Calculated properties

According to r2SCAN+rVV10, PbS4Sc2 (Pnma) has a formation energy per atom of -1.79 eV atom⁻¹.

At the DFT-r2SCAN level, Cs2K3Cd5P5 (Amm2) shows a formation energy per atom of -0.45 eV atom⁻¹.

At the r2SCAN+U level, Fe4LiO8Pd (C2/m) shows a formation energy per atom of -1.55 eV atom⁻¹.

At the DFT-r2SCAN level, Co2NiS2 (C2) shows a formation energy per atom of -0.26 eV atom⁻¹.

At the r2SCANh level, As2O6Pd (P-31m) shows a formation energy per atom of -1.12 eV atom⁻¹.

At the DFT-r2SCAN level, Mg2O6RuSc (P1) shows a formation energy per atom of -2.52 eV atom⁻¹.

At the r2SCAN+U level, Fe4K4LiMnO10 (I-42d) shows a formation energy per atom of -1.80 eV atom⁻¹.

According to DFT-r2SCAN, La3RuSn6 (Cmcm) has a formation energy per atom of -0.70 eV atom⁻¹.